DFT results

crystal; symmetry; case; functional; remark; result
InTeS; P21/c, monoclinic; -; r²SCAN+rVV10; -; net magnetization 0.0 μB per atom
ZnMg2S3; Cc, monoclinic; Cu_Zn; the study of a defect (r²SCAN, against HSE06's band edges); -; E_f(defect) at EF = (EV + EC)/2 for the most favorable chemical potentials 0.45 eV
(110) SnIn2ZnP4 surface; I-42m, tetragonal; -; r²SCAN+rVV10; -; "electron affinity at the semilocal level 4.28 eV; E_vac − E_VBM (semilocal DFT) 5.38 eV"
GaAu; Pnma, orthorhombic; -; r²SCAN; -; "shear modulus 28 GPa; Young's modulus (Y) 77 GPa"
TbMn2Ge2; I4/mmm; (112) surface; r²SCAN; -; E_surf 1.3 J/m2
Hf4CN3; R-3m; -; r²SCAN; -; "γ (most stable face and termination, N-rich limit) 1.74 J/m2; N-rich-limit work function ϕ of the energetically favoured termination of the easiest-to-form face 2.33 eV"
(110) SnBeAg2Te4 surface; I-4, tetragonal; -; r²SCAN+rVV10; -; E_surf 0.6 J/m2
Tm3Pt5; Cmcm; -; r²SCAN; -; "adsorption energy E_ads of H at the r2SCAN level -0.70 eV; CO adsorption energy (r2SCAN) -1.629 eV; difference in adsorption energy (H minus CO) at the r2SCAN level 0.93 eV"
Nb24PtLa7O72; P1, triclinic; -; r²SCAN; the magnetic order is undecided; "largest site-resolved magnetic moment 0.38 Bohr magnetons; magnetisation μ0M 0.01 T"
Os3Mn5; Amm2, orthorhombic; NSP calculation; r²SCAN; -; mean atomic volume 12 Å³ per atom
Ti2ON2; P1, triclinic; Pd_Ti; r²SCAN, against HSE06's band edges; -; "donor level below the CBM 0.86 eV; EA − EV 1.51 eV; depth of the deepest CTL from the closest band edge 0.86 eV"
Ca3Fe12CrTi16O48; P1; -; r²SCAN+U; the magnetic order is undecided; net magnetization 0.6 μB per atom